First-principles data

Task: estimate the DFT (r2SCAN) result for La2CuOsSi6 [Amm2, orthorhombic].
Answer: formation enthalpy -0.6 eV/atom

Task: estimate the DFT-PBEsol result for TiRh2Li [P4/mmm] (on the lattice of TiRh2Zn).
Answer: DOS near E_F (about ±0.2 eV) 0.437 states/eV per atom, avg. Fermi velocity v_F 5.428 10⁵ m/s, direction-averaged ω_p 5.349 eV, intraband plasma frequency ω_p (E ∥ ab) 5.303 eV, bare c-axis plasma frequency ω_p,c 5.438 eV and bulk resistivity × MFP, directional mean 10.65 10⁻¹⁶ Ω m²

Task: estimate the hybrid DFT (HSE06) result for La4Pd2Zn2BC [I4/mmm, tetragonal] (uniaxial strain ε = -2.4% along [100]).
Answer: atomic volume 23 Å^3/atom

Q: What does HISS give for Sc2PBi [P63/mmc] (at 1 GPa)?
A: The calculated band-gap energy is 0.0 eV.

Q: What does PET-OMat-S (machine-learned potential) give for inverse Heusler Mn2FeGa [F-43m, cubic] (-1% equibiaxial strain in (001)) (remark: without LO-TO splitting)?
A: The top zone-centre optical mode is 270 cm⁻¹.

Q: What does r2SCAN+rVV10+SOC give for K2Pd3Te4 [Fmmm, orthorhombic]?
A: The formation enthalpy is -0.7 eV/atom.

Task: estimate the SevenNet-l3i5 (machine-learned potential) result for BeZnCdTe3 [Cc].
Answer: formation enthalpy -0.4 eV/atom

Q: What does hybrid DFT (HSE06) give for Cu2Al3 [P-3m1, trigonal] (+2% [11-20] uniaxial strain, lateral dimensions fixed)?
A: The calculated band-gap energy is 0.0 eV.